{"formula": "AlB2P3", "sg": "P3m1", "case": "pressure: 10 GPa", "xc": "r²SCAN", "density of states within about 0.4 eV of the Fermi level [states/eV per atom]": 0.085}
{"formula": "Ti3As4", "sg": "I-43d", "xc": "GGA-PBEsol", "density of states within about 0.4 eV of the Fermi level [states/eV per atom]": 0.486}